Computed values

| Crystal | Space group | Theory | Result |
|---|---|---|---|
| NaC6 | P2/m | r2SCAN | total magnetic moment per atom 0.00 μ_B/atom |
| Sc4Pd3AuHg4 | P4mm | r2SCAN | volume 18.7 Å³ per atom |